Computed values

interstitial H near the interface of Al2O3 on As-terminated In0.5Ga0.5As(001), 9.2 Å into the In0.5Ga0.5As from interface 1, the upper As-terminated (001) face of In0.5Ga0.5As against Al2O3, bonded to 1 As + 1 In at charge +1, bonded to 1 Ga at charge -1 / TASK (remark: one site in one model; its depth differs with its charge; the same calculation in HSE06 missed its lab check) / transition level above valence band of In0.5Ga0.5As (+1/-1): 0.67 eV